DFT results

DFT-r2SCAN predicts that trigonal Tm₂ZrN₃ (space group P3̄m1) has an average volume per atom of 13.0 Å³ per atom.
DFT-r2SCAN gives trigonal PmSmF₆ (space group P321) (remark: 4f moments left out) a net magnetization of 0.00 μB/atom.